Calculated properties

We ran RPBE on a regular Si-Si bond near the SiO2/Si(001) interface (model 3) (1.6 Å into the Si from interface 1, total charge 0, reaction: Si-Si + H2S → Si-SH + H-Si) (remark: one path at one site in one model; an end point may not be fully relaxed; not checked against measurements) and found that its energy of the initial state relative to the neutral site alone and H2S in the gas is 1.64 eV.